With HSE06, we obtain for a substitutional Cu impurity in diamond cubic Si (charge +1, spin 1, about C3v symmetry, nucleus: Si with 4 Si at 2.35 to 2.36 Å, 3.85 Å from the atom with the most spin, mean of 6 alike) (remark: the ground state is unsure; the isotropic part lacks core polarization) a ²⁹Si Fermi contact term of -2.81 MHz and an anisotropic HF interaction constant b for ²⁹Si (defined by A∥ = a + 2b) of -2.28 MHz.